Simulation summary

When the Nᵢ–Cᵢ pair in 4H-silicon carbide (most stable configuration of each charge state) is calculated with DFT-HSE06 (remark: not checked against measurements), the minimum principal component of the elastic dipole tensor, charge state +1, Fermi level at the valence band maximum (positive for expansion) is 5.5 eV, the middle eigenvalue of the elastic dipole tensor, charge state +1, EF at the valence band maximum (positive for lattice expansion) is 13.5 eV and the maximum eigenvalue of the elastic dipole tensor Pij for q = +1 and EF = E_VBM (positive = expansive) is 61.3 eV.

We ran ωB97M-V//ωB97X-D3(BJ) (ωB97X-V for some structures) on the reactant complex of the gas-phase abstraction Ru(chd)(CO)3 + Br → Ru(cyclo[CH2CHCHCHCHCH])(CO)3 + HBr (doublet; chd: 1,3-cyclohexadiene) (remark: not checked against measurements) and found that its ΔH(298 K) relative to separated reactants is -88.8 kJ/mol.

We ran DFT-r2SCAN on Fᵢ migration in pentatitanium trisilicide in P6₃/mcm (F at the maximum of the energy profile for [001] diffusion, neighboring 3 Ti) and found that its lower vibrational energy ħω of F perpendicular to the migration path (host atoms fixed) is 45 meV and its vibrational quantum of F for the higher of two modes orthogonal to the reaction coordinate (rigid host) is 45 meV.

When an In atom (neighbours O at 2.13, 2.17, 2.19, 2.22 and 2.33 Å; H at 1.91 Å; nearest metal In at 3.25 Å; 1.91 Å from the defect) at an O vacancy holding one H (charge +1; as H on metal; the missing O was bonded to 4 In; nearest metals In at 2.1 Å, In at 2.1 Å, In at 2.4 Å, In at 2.5 Å and In at 3.5 Å) in amorphous form of In₂O₃ is calculated with DFT-r2SCAN (remark: not checked against measurements; a learned potential made the glass; without the cell's charged background, about 0.2 eV higher per unit of positive charge; with the core hole its sign may differ), the initial-state In 1s binding energy relative to the average for indium in the defect-free film is 0.50 eV and the initial-state chemical shift of the In 1s XPS binding energy from the same atom's defect-free value is 0.31 eV.

When an O atom (bonded to 1 In and 3 Ga; 2.57 Å from the defect) at an O vacancy holding two H (charge +2; as one H on metal and a hydroxyl; the missing O was bonded to 1 In and 2 Ga; nearest metals Ga at 1.9 Å, Ga at 2.2 Å, In at 2.8 Å, In at 3.4 Å and In at 3.5 Å) in amorphous 3:1:1 indium-gallium-zinc oxide is calculated with DFT-r2SCAN (remark: such values missed their lab check; a learned potential made the glass), the electric quadrupole coupling constant C_Q of the O-17 nucleus is 2.19 MHz and the EFG asymmetry parameter η is 0.16.

When an adsorbed Sn monomer on the clean (0001) surface of beta-Si₃N₄ (no reaction with the surface) is calculated with r2SCAN+rVV10 (remark: this method missed its lab check; the surface is metastable, as it has a lower form), the adatom binding energy Eb, free-atom reference (positive = bound) is 4.01 eV.

When Ca(Sn) in rutile tin dioxide (charge +1, spin 3/2, about Cs symmetry, nucleus: Sn with 6 O at 1.97 to 2.14 Å, 2.14 Å from the atom with the most spin) is calculated with r2SCAN on HSE06 geometries (remark: the ground state is unsure; the isotropic part lacks core polarization), the a_iso(¹¹⁹Sn) is 43.3 MHz and the ¹¹⁹Sn dipolar hyperfine coupling T (A∥ = a_iso + 2T) is 1.72 MHz.

We ran r2SCAN on HSE06 geometries on the V(B)–O(N) pair in h-boron nitride in P6₃/mmc (at the measured lattice, charge 0, spin 1, about C2v symmetry, nucleus: B with 3 N at 1.40 to 1.45 Å, 1.4 Å from the atom with the most spin, mean of 2 alike) (remark: in a test radical the isotropic part was over 25% off the all-electron value) and found that its a_iso(¹¹B) is -9.73 MHz and its b(¹¹B) (A∥ = a + 2b) is 3.50 MHz.